rock-salt HgS (space group Fm-3m, cubic) by r2SCAN => D(E) averaged from about 0.2 eV below to about 0.2 eV above EF 0.439 states/eV per atom, Fermi-surface average of vF 5.204 10⁵ m/s, energy per atom referenced to the P3m1 structure 148.7 meV atom⁻¹
BaMgAg2Al (space group F222, orthorhombic), I-4m2 atomic arrangement by PBEsol => D(E) averaged from about 0.4 eV below to about 0.4 eV above EF 0.591 states/eV per atom